First-principles data

ordered TaAs0.5P0.5 (P-6m2, no. 187), (11-20) facet, 5.0 Å thick film by revPBE (remark: doubtful: it includes the strain energy of another functional's geometry) → specific surface energy 1.9 J/m2
CdSnAs2 (cadmium tin diarsenide) (R-3m, no. 166), (11-20) facet, 6.0 Å thick film by DFT (r2SCAN) → specific surface energy 0.7 J/m2
ZrRuN2 (R-3m), (11-20) surface, 8.2 Å film by MACE-MPA-0 (machine-learned potential) → specific surface energy 1.5 J/m2
KNiS2 (C2/c, no. 15), (001) facet, 10.2 Å thick film by DFT-PBEsol (remark: doubtful: it includes the strain energy of another functional's geometry) → specific surface energy 0.5 J/m2
Cs2TeI6 (cesium hexaiodotellurate(IV)) (Fm-3m, no. 225), (111) facet, 20.1 Å thick film by DFT (r2SCAN) (remark: doubtful: it includes the strain energy of another functional's geometry) → specific surface energy 0.1 J/m2
Mn3Ge (P63/mmc, no. 194), (0001) facet, 4.2 Å thick film by PET-OMat-S (machine-learned potential) → specific surface energy 1.5 J/m2
PtSTe (P3m1, no. 156), (11-20) facet, 7.7 Å thick film by DFT (r2SCAN) (remark: doubtful: it includes the strain energy of another functional's geometry) → specific surface energy 0.9 J/m2
NaCrSe2 (R-3m, no. 166), (11-20) facet, 5.5 Å thick film by DFT (r2SCAN) → specific surface energy 0.8 J/m2